PtSe8Sn2Ti (space group P2/m) by PET-OMat-S+D3(BJ) (machine-learned potential) (remark: doubtful: it relaxed to a cell whose proportions differ from the given one's by over 8%) → bulk modulus 43 GPa
Al5NiRu4 (space group C2/m) by r2SCAN → bulk modulus 211 GPa
Ru8W (space group I4/mmm) by MACE-MPA-0 (machine-learned potential) → bulk modulus 330 GPa
PbSSrTe (space group R3m) by r2SCAN → bulk modulus 44 GPa